* In3Tl2At5 (C2/m): r2SCAN+rVV10 mean Bader basin volume (Tl) 34.1 Å³, mean Bader basin volume (In) 32.6 Å³, mean Bader basin volume (At) 52.9 Å³
* Fe2Cr3Si2 (R3m): r2SCAN mean Bader basin volume (Cr) 10.3 Å³, mean Bader basin volume (Fe) 11.4 Å³, mean Bader basin volume (Si) 12.3 Å³
* InCa3N3 (P63/m): r2SCAN mean Bader basin volume (Ca) 13.4 Å³, mean Bader basin volume (In) 19.9 Å³, mean Bader basin volume (N) 20.1 Å³
* ZrTiPd6 (P4/mmm): r2SCAN mean Bader basin volume (Zr) 12.3 Å³, mean Bader basin volume (Ti) 9.8 Å³, mean Bader basin volume (Pd) 16.8 Å³
* PON (Cc): r2SCAN mean Bader basin volume (P) 3.1 Å³, mean Bader basin volume (O) 13.8 Å³, mean Bader basin volume (N) 16.9 Å³
* SnNi2Li (Fm-3m): r2SCAN mean Bader basin volume (Li) 3.0 Å³, mean Bader basin volume (Ni) 15.2 Å³, mean Bader basin volume (Sn) 19.0 Å³
* LiKCsBr3 (Cmcm): r2SCAN+rVV10 mean Bader basin volume (Cs) 40.7 Å³, mean Bader basin volume (K) 20.9 Å³, mean Bader basin volume (Li) 4.0 Å³, mean Bader basin volume (Br) 47.2 Å³
* Ba8SrAu6 (R-3): r2SCAN+rVV10 mean Bader basin volume (Ba) 43.0 Å³, mean Bader basin volume (Sr) 21.5 Å³, mean Bader basin volume (Au) 45.4 Å³